[r2SCAN with HSE06's shift] amorphous Si31Se64Te5 (remark: a learned potential made the glass; this method failed a lab check: Tauc gap, between like materials): calculated E_Tauc = 2.361 eV
[r2SCAN with HSE06's shift] amorphous Se-Ge-Ga (16 at.% Ge and 5 at.% Ga, balance Se) (remark: a learned potential made the glass): refractive index at 1550 nm = 2.530
[r2SCAN+rVV10] amorphous titanium bismuth oxide (Bi/(Ti+Bi) = 0.32) (remark: a learned potential made the glass; this method failed its lab check; its conductivities tend to be low): harmonic Allen-Feldman heat conductivity at 300 K = 0.878 W m-1 K-1, thermal diffusivity a (T = 300 K) = 0.361 mm²/s
[r2SCAN+rVV10] amorphous Si64La36 oxide (remark: a learned potential made the glass): mass density ρm = 4.003 g/cm3, E-modulus = 74.308 GPa, mean number of nearest neighbours around a cation = 5.137, mean bond distance = 2.069 Å, E_form = -3.283 eV atom⁻¹
[r2SCAN+rVV10] amorphous Si0.708N0.292:H (35 at.% H, density 1.956 g/cm³) (remark: a learned potential made the glass; this method failed its lab check; its conductivities tend to be low): thermal conductivity (Allen-Feldman, 600 K) = 0.591 W m-1 K-1
[r2SCAN+rVV10] amorphous AsTe3Se6 (remark: a learned potential made the glass): Born effective charge averaged over As atoms = 1.87 e, Born effective charge averaged over Se atoms = -0.83 e, Born effective charge averaged over Te atoms = 1.04 e
[r2SCAN+rVV10] amorphous hafnium silicon yttrium oxide (Si/(Hf+Si+Y) = 0.23, Y/(Hf+Si+Y) = 0.18) (remark: a learned potential made the glass; this method failed its lab check; its conductivities tend to be low): harmonic Allen-Feldman heat conductivity at 300 K = 0.727 W m-1 K-1, thermal diffusivity a (T = 300 K) = 0.310 mm²/s
[r2SCAN+rVV10] amorphous Al80La20 oxide (remark: a learned potential made the glass; this method failed its lab check; its conductivities tend to be low): thermal conductivity (Allen-Feldman, 600 K) = 1.26 W m-1 K-1